RPBE//rev-vdW-DF2 predicts that the reaction C2H2* + O* → CHC* + OH* on Ru(10-11) (remark: not checked against measurements) has a ΔEr (each adsorbed species calculated separately) of 0.40 eV.
PBEsol on HSE06 geometries gives the model's 6 O atoms bonded to one Hf and one Si in the amorphous SiO2 on the channel's lower face in a stack of HfO₂-on-SiO₂ dielectric stack on the (110) surface of silicon (remark: atoms' shifts narrowly missed their lab check; one small model of the interface; includes this model's interface dipole) an avg. initial-state O 1s CLS w.r.t. the average BE within a-SiO₂ on the upper channel face of -0.71 eV, a lowest oxygen 1s binding-energy shift without final-state effects, measured from the mean line position inside the amorphous SiO₂ on the channel's upper surface of -1.01 eV and a highest O 1s binding energy shift neglecting final-state effects, measured from the average line inside the amorphous SiO₂ atop the channel of -0.32 eV.